Calculated properties

Crystal & Symmetry & Method & E$_{form}$ [eV atom⁻¹] & experiment \\
\hline
molybdic oxide & P31m & DFT-r2SCAN & -2.06 & MoO3 (Pnma): formation enthalpy -180 kcal/mol \\
lead diselenide & I4/mcm & DFT-r2SCAN & -0.41 & - \\